Simulation summary

| Compound | Symmetry | System | Functional | Remark | Result |
|---|---|---|---|---|---|
| RuAl | Pm-3m | isolated [110] nanowire with a diameter of 1.2 nm, made, 36 atoms per unit cell, composition Al18Ru18 | PBEsol on rescaled r2SCAN geometries | functionals differ widely on its moments | DOS at E_F 1.03 states/(eV atom) |
| Mg interstitial in amorphous SiBCN with an H content of 8% | - | q = 0 e, averaged over the simulation cells | PBEsol on r2SCAN geometries | not checked against measurements; the glass is a bond-switching model; the guest binds to a flaw of the glass in some cells | energy barrier to migrate 10 Å from the most stable site 2.96 eV |
| 4H-SiC | P63mc | (N_{i}–O_{i}) defect complex, 4H polytype, charge +2, spin 1/2, about Cs symmetry, nucleus: C with 4 Si at 1.77 to 1.91 Å, 2.78 Å from the atom with the most spin, mean of 2 alike | DD-PBE0 on HSE06 geometries | - | isotropic HFCC for ¹³C 17.0 MHz; ¹³C anisotropic hyperfine parameter b (A∥ = a + 2b) 2.89 MHz; N↑ − N↓ in the atom's Voronoi cell 0.026 electrons |
| C | Fd-3m | (V_{C}–V_{C}) defect complex, charge 0, spin 1, about C2 symmetry, nucleus: C with 4 C at 1.54 to 1.55 Å, 4.44 Å from the atom with the most spin, mean of 2 alike | HSE06 | the ground state is unsure; may be spin-contaminated | isotropic HFCC for ¹³C 13.5 MHz; ¹³C anisotropic hyperfine parameter b (A∥ = a + 2b) 2.00 MHz; N↑ − N↓ in the atom's Voronoi cell 0.031 electrons; s-projected spin magnetization within the atom's PAW sphere 0.004 electrons; PAW-sphere p spin population of the atom 0.020 electrons |
| A-La2O3 | - | Re_{La} center | r2SCAN with HSE06 band edges | spin-orbit coupling matters here, and is left out; less sure for a partly filled d or f shell; r2SCAN misplaces the host's 4f levels; the host's gap may be too narrow | (+4/+3) defect level above the top of the valence band 1.76 eV; (+4/+3) defect level below the bottom of the conduction band 3.52 eV; (+3/+2) defect level above the top of the valence band 2.40 eV; (+3/+2) defect level below the bottom of the conduction band 2.88 eV; (+2/0) defect level above the top of the valence band 3.13 eV; (+2/0) defect level below the bottom of the conduction band 2.16 eV |
| Al | Fm-3m | Ge_{Al} center | r2SCAN | - | relaxation volume in a 216-site supercell 2.1 Å3; shortest defect–Al distance 2.84 Å |
| isolated slab with 5 metal-atom layers built from bulk antipolar Pbca HfO2 in the (211) orientation | - | H2O adsorbed on both surfaces at 8 per 89 Å² each, indexed to lattice parameters 10.0, 5.2 and 5.0 Å | r2SCAN on r2SCAN+rVV10 geometries | not checked against measurements | E − E_ref (ref.: bulk monoclinic P21/c with isolated H2O at 0 K) -37.4 meV per cation; parent-crystal ΔE vs. bulk monoclinic (P21/c) 44.1 meV per cation |
| polar orthorhombic HfO2 (space group Pca2_1) with 3.12% of the cations replaced by In and 3.12% by Nb | - | zero external stress, one special quasi-random Hf30InNbO64 cell, domain-wall-free switching with interchange of the spacer and polar layers | r2SCAN+rVV10 | - | average displacement of the anions with respect to the cations 0.570 Å; effective anion charge averaged over the switching path -1.95 e |
| wurtzite AlN with Ca on 6.25% of the cation sites and compensating vacancies on 2.08% of the N sites | - | stress-free, one quasi-random Al45Ca3N47 cell | r2SCAN+rVV10 | - | density ρ 3.217 g cm⁻³; ω_eff,⊥ of the polar phonons (⊥ c) 634 cm⁻¹; effective frequency of polar phonons polarized along c 521 cm⁻¹ |
| GaN | P63mc | wurtzite structure, in shear on (10-10) along [0001], other stresses relaxed | r2SCAN | past the first instability in r2SCAN | frequency of the softest non-translational phonon mode in a small supercell under 35% shear strain (negative values denote imaginary modes) -0.72 THz |
| 3rd TS of Ge-O scission in GeO2 wet etching (etchant HCl, water solvent, cluster model Ge(OH)F2-OGe(OH)3) | - | 3 further explicit waters, etchant at 1 mol/L, its parts already together, associative path; at this point: 2 H transfers | B3LYP-D4/C-PCM | - | germanium–oxygen separation along the bond to the leaving group 1.946 Å; magnitude of the imaginary frequency ν‡ 482 cm⁻¹ |
| gaseous GeI4 | - | name: germanium tetraiodide | B2GP-PLYP-D3(BJ)//ωB97X-D3(BJ) | not checked against measurements | adiabatic ionisation energy to the rearranged cation 9.03 eV; adiabatic electron affinity 2.60 eV |
| O vacancy with extra NH, near the a-HfO2/a-InGa3Zn2O8 interface | - | depth in a-InGa3Zn2O8 = 0.7 Å, relative to interface 1 | HSE06 | one site in one model; not checked against measurements | E_b (positive if bound) relative to an isolated NH radical at fixed charge 0 4.34 eV |
| GaF3 + SiH2Cl2 → GaClF2 + SiH2ClF TS (ligand exchange, gas phase) | - | reaction path with spin multiplicity 1 | ωB97X-D3(BJ) | - | length of the breaking Ga–F bond 1.92 Å; Mayer bond order of the scissile gallium–fluorine bond 0.49; length of the breaking Si–Cl bond 2.44 Å; Mayer bond order of the scissile silicon–chlorine bond 0.57; Ga···Cl separation in the nascent bond 2.22 Å; Mayer bond order of the forming Ga-Cl bond 0.75 |
| amorphous In-Zn oxide (In:Zn = 1:3) | - | In atom (bonded to 5 O at 2.10 to 2.26 Å), defect-free, quenched sample 1 | r2SCAN | such values missed their lab check, which had only other elements; a learned potential made the glass | ¹¹⁵In NQCC (C_Q) 246 MHz; quadrupolar asymmetry parameter η_Q 0.23 |
| diamond cubic Si | - | (C_{Si}–Cl_{i}) defect complex, charge +1, C1 symmetry, atom: the defect's C, with 4 Si as neighbours | r2SCAN | - | on-site force constant along the stiffest axis (all other atoms fixed) 16.5 eV/Å²; intermediate principal value of the onsite force-constant tensor Φ_ii (all other atoms clamped) 13.2 eV/Å²; smallest eigenvalue of the on-site force-constant matrix with all other atoms held fixed 12.6 eV/Å² |
| gas-phase dissociative ionization e⁻ + V(NMe2)3 → V(NMe2)2⁺ + NMe2 + 2 e⁻ | - | - | r2SCAN-D4//ωB97X-D3(BJ) | not checked against measurements | thermochemical reaction threshold ΔE(0 K) 8.82 eV |
| tetragonal polymorph of ZrO2 (P42/nmc) with cerium replacing 6.25% of the host cations | - | lattice-matched to the polar phase's (111) plane under -1% biaxial strain, own minimum-energy orientation, cation disorder from a single Zr30Ce2O64 SQS | r2SCAN+rVV10 | not checked against measurements | theoretical band gap (counting any defect levels) 2.8 eV |
| substitutional fluorine impurity (F_O) in an amorphous oxide of In and Zn in the atomic ratio 5:1 | - | +1 charge state, F as fluoride coordinated to three In atoms at 2.18, 2.27 and 2.28 Å | r2SCAN | a learned potential made the glass | ω_max of the defect (harmonic, host fixed) 369 cm⁻¹; Bader charge q_Bader of that F -0.81 e |
| gas-phase ion-pair formation e⁻ + SiCl(NHMe) → SiCl⁻ + NHMe⁺ (rearranged) + e⁻ | - | - | PBE0-D3(BJ)//ωB97X-D3(BJ) | not checked against measurements | thermochemical reaction threshold ΔE(0 K) 8.94 eV |
| short-circuited NbN(110)/wurtzite AlN(0001)/NbN(110) capacitor | - | 8 cation planes thick, rock-salt NbN strained to fit the film, abrupt single-domain model, at the interface that the polarization points toward | r2SCAN+rVV10 | not checked against measurements | number of contacts per unit area between film Al and electrode N atoms 6.0 per nm²; shortest Al(film)–N(electrode) distance 1.98 Å; average Al–N contact length (Al in the film, N in the electrode) 2.02 Å; number of contacts per unit area between film Al and electrode Nb atoms 18.0 per nm²; shortest Al(film)–Nb(electrode) distance 2.62 Å; average Al–Nb contact length (Al in the film, Nb in the electrode) 2.93 Å |
| bare TiN(100) | - | C atom (bonded to 3 H and C) of intact adsorbed BuOH, coverage 0.86 per nm² | r2SCAN+rVV10 | - | minimum bond distance r_min(C–H) 1.09 Å; largest bonded C–H distance 1.10 Å; r(C-C) 1.52 Å; z − z(top heavy atom of the adsorbate-free surface) 3.3 Å |
| bixbyite In2O3 | Ia-3 | Au on In's site, S6-symmetric In site, charge +2, no free-carrier scattering | PBEsol (partly with r2SCAN force constants) + T-matrix and Boltzmann transport | the same calculation in r2SCAN missed its lab check on dopants that give free carriers; the defect's scattering is probably a little low | 300 K lattice thermal conductivity at a defect density of 1E17 cm-3 12.8 W/mK; lattice thermal conductivity at room temperature for a defect concentration of 1 × 10¹⁸ cm⁻³ 12.8 W/mK; κ_ph (T = 300 K, n_def = 1 × 10¹⁹ cm⁻³) 12.7 W/mK; κ_latt(300 K) at a defect concentration of 1×10²⁰ cm⁻³ 11.6 W/mK; lattice thermal conductivity κ_L (300 K, 1e21 defects/cm³) 7.53 W/mK |
| NiRhAs | P4/nmm | relaxed using the r2SCAN functional | PBEsol + Boltzmann transport with a constant relaxation time | the same calculation in r2SCAN missed its lab check on Hall coefficients for a constant mean free path | low-field Hall coefficient R_0 for H ∥ a at T = 295 K -3.60 ×10⁻¹⁰ m³/C; ordinary weak-field Hall coefficient at 295 K with the field along the c axis (negative for electron-like carriers) 2.10 ×10⁻¹⁰ m³/C; directionally averaged low-field Hall coefficient R_0 at T = 295 K -1.70 ×10⁻¹⁰ m³/C |
| the gas-phase reaction MoO2F → MoOF + O | - | - | rev-vdW-DF2//PBE0-D3(BJ) | not checked against measurements | reaction enthalpy at 298 K 686.0 kJ/mol |
| gas-phase reaction Al(NEtMe)3 → AlH(NEtMe)2 + MeN=CHMe | - | - | r2SCAN-D4//PBE0-D3(BJ) | not checked against measurements | reaction enthalpy at 298 K 144.4 kJ/mol |
| tetragonal polymorph of ZrO2 (P42/nmc) with germanium replacing 6.25% of the host cations | - | lattice-matched to the polar phase's (001) plane under +2% biaxial strain, own minimum-energy orientation, cation disorder from a single Zr30Ge2O64 SQS | r2SCAN+rVV10 | the tetragonal cell is distorted, and is tetragonal only on average | mean Bader net atomic charge on germanium 2.50 e; mean Bader net atomic charge on zirconium 2.69 e; mean Bader net atomic charge on oxygen -1.34 e |
| substitutional nitrogen impurity (N_O) in an amorphous oxide of In and Ga in the atomic ratio 1:1 | - | charge +1, as N bonded to an O, with O bonded to Ga at 1.93 Å, In at 2.28 Å, and N bonded to Ga at 1.97 Å, Ga at 2.03 Å, In at 2.21 Å | r2SCAN | a learned potential made the glass | d_O-N 1.518 Å; ω_max of the defect (harmonic, host fixed) 786 cm⁻¹; Bader charge q_Bader of that O -0.91 e; Bader charge q_Bader of that N -0.95 e |
| wurtzite-structure Al0.67Sc0.33N with 16.7% of its cation sites occupied by Ga | - | (0001) film, -3% biaxial strain, one Al24Sc16Ga8N48 SQS, single-domain | LDA | not checked against measurements | e33 piezoelectric coefficient 1.44 C/m2; e31 piezoelectric coefficient -0.79 C/m2; e15 piezoelectric coefficient -0.50 C/m2; effective thin-film piezoelectric coefficient e31,f -1.51 C/m2 |
| rutile GeO2 | P42/mnm | C_{O} center | r2SCAN with HSE06 band edges | a further charge may be stable | max. stable charge state q 0.00 e; minimum stable charge state -1 e |
| aqueous cleavage of the Si-O bond of SiF-O at a corner of the cage Si4O6, whose other corners bear H (a cluster model of SiO2) by F⁻ | - | plus 3 explicit H2O, etchant conc. 1 M, proceeding associatively | r2SCAN-D4/SMD//B3LYP-D4 | this method missed its lab check; the change with temperature is unreliable; rough, as its top isn't a saddle | log10(k_Eyring/s⁻¹) per bond at 80 °C with 1 mol/L etchant 5.4 |
| amorphous HfO2 on amorphous In3GaZn2O8 | - | In atom (bonded to 5 O at 2.04 to 2.23 Å; 2.4 Å from the defect's centre; 2.5 Å into the amorphous In3GaZn2O8 from the interface) at an O vacancy (charge +2; 1.6 Å into the amorphous In3GaZn2O8 from the interface) in a stack | HSE06 | one small model of the interface; includes a wider rearrangement of the stack | IAO-derived net atomic charge q(In) in the ground state 1.14 e |